crystal & space group & method & result \\
\hline
NiRh$_{5}$Zn$_{6}$ & Immm, No. 71 & DFT (r2SCAN) & bulk modulus 190 GPa \\
Mn$_{4}$OF$_{6}$ & P4$_{2}$/nmc, No. 137 & r²SCAN+U & magnetic moment per atom 0.00 μ_B/atom \\